Within DFT-HSE06, the (11-20) Al3B2As5 surface (R3m) (3.7 Å thick film) is found to have a calculated bandgap energy of 1.77 eV.
Within DFT-PBEsol, the (10-10) Rh2Al3 surface (P-3m1) (10.8 Å thick film) is found to have a calculated bandgap energy of 0.00 eV.
Within HSE12s, RhZn2Ga (P63/mmc) is found to have a calculated bandgap energy of 0.00 eV.
Within HSE06+D3(BJ), Hf5S7Se3 (Cm) is found to have a calculated bandgap energy of 1.57 eV.
Within HSEsol, the (100) LaCuAlSi2 surface (I-4m2) (8.1 Å thick film) is found to have a calculated bandgap energy of 0.00 eV.
Within HSE12s, the (100) Co2NiCu surface (I-4m2) (7.0 Å thick film) is found to have a calculated bandgap energy of 0.00 eV.
the (110) Ca5PdAg4 surface (P4/mmm) (10.2 Å thick film) was studied in DFT-PBEsol, where its calculated bandgap energy equals 0.00 eV.
Ta5Nb3Mn4In4 (I4mm) was studied in DFT (LDA), where its calculated bandgap energy equals 0.00 eV.
Within DFT-HSE06, the (110) NaCuC2 surface (P4/mmm) (13.1 Å thick film) is found to have a calculated bandgap energy of 2.43 eV.
Within N12-SX, an isolated sheet of GaAlSeS (P3m1) (2 ML) is found to have a calculated bandgap energy of 2.31 eV.
Within DFT-HSE06, the (010) surface of V3Mo (Cmcm) (4.2 Å film) is found to have a calculated bandgap energy of 0.00 eV.
Within DFT-HSE06, Cs4Bi2O5 (Cm) is found to have a calculated bandgap energy of 3.89 eV.
Within MS-B86bl, Co2Zn2SnGe (Amm2) is found to have a calculated bandgap energy of 0.00 eV.
The (001) surface of CaRu4Sn6 (I-42m) (4.9 Å film) was studied in DFT-HSE06, where its calculated bandgap energy equals 0.00 eV.
Al5N3As2 (C2) was studied in DFT-HSE06, where its calculated bandgap energy equals 1.71 eV.
V2Zn3HgGa2 (Fmmm) was studied in DFT (LDA), where its calculated bandgap energy equals 0.00 eV.